Within DFT-r2SCAN, tetragonal TiNb2Si2 (P4/mbm) is found to have a quadrupole coupling size (Nb) of 12.2 MHz, a highest NQR line (Nb) of 2.01 MHz, a field gradient Vzz (Si) of 1.25 ×10²¹ V/m² and a field gradient's asymmetry (Si) of 0.44.
LiNpBe2H8 (P-3m1) was studied in DFT-r2SCAN, where its volume equals 9.6 Å³/atom.
Within DFT-r2SCAN, orthorhombic ordered Ba0.5Sr0.5Au (Amm2) is found to have a mean Bader charge (Ba) of 1.21 e, a mean Bader charge (Sr) of 1.35 e and a mean Bader charge (Au) of -1.28 e.
Within r2SCAN+rVV10 shifted to the HSE06 gap, triclinic C11H11NO3S2 (P-1) is found to have a computed onset above band gap of 0.00 eV, an onset of direct absorption at 10 per μm of 2.59 eV, a direct absorption at 589 nm of 0.00 per μm and an efficiency of an ideal solar cell 0.5 μm thick by direct absorption of 10.9 %.
Within r2SCAN+rVV10 shifted to the HSE06 gap, monoclinic Rb2VBrCl6 (C2) is found to have a computed onset above band gap of 0.03 eV, an onset of direct absorption at 10 per μm of 2.73 eV, a direct absorption at 589 nm of 0.00 per μm and an efficiency of an ideal solar cell 0.5 μm thick by direct absorption of 8.8 %.
triclinic Gd2W2O9 (P-1) was studied in DFT-r2SCAN, where its energy above hull equals 22 meV/atom, its cohesive energy equals 6.77 eV/atom, its density equals 8.37 g/cm³ and its formation energy with spin-orbit coupling equals -2.948 eV/atom. Experimentally, Gd2W2O9 (P21/c) has a formation enthalpy of -3795 kJ/mol (298 K).
Within DFT-r2SCAN, orthorhombic Y2Mg3In3 (Pmmm) is found to have a states at the Fermi level of 0.42 per eV per atom.
monoclinic SrYCuTe3 (P21/m) was studied in r2SCAN+rVV10, where its distance to the next valence band equals 0.14 eV.
Within r2SCAN+rVV10, orthorhombic BaCuAmSe3 (Cmcm) is found to have a net magnetic moment of 1.00 μB/atom.
Within DFT-r2SCAN, Ca2MgIn2 (P4/mbm) is found to have a plasma frequency of 4.60 eV, a rms Fermi velocity of 6.76 ×10⁵ m/s, a resistivity times mean free path of 16.8 ×10⁻¹⁶ Ω m², a lowest plasma frequency of 3.93 eV, a highest plasma frequency of 4.91 eV and a resistivity times mean free path along best axis of 16.2 ×10⁻¹⁶ Ω m².
tetragonal V2Pd9In (P4/mmm) was studied in DFT-r2SCAN, where its formation energy equals -0.36 eV/atom.
Within DFT-r2SCAN, AgSO4 (P-1) is found to have a net magnetic moment of 0.00 μB/atom.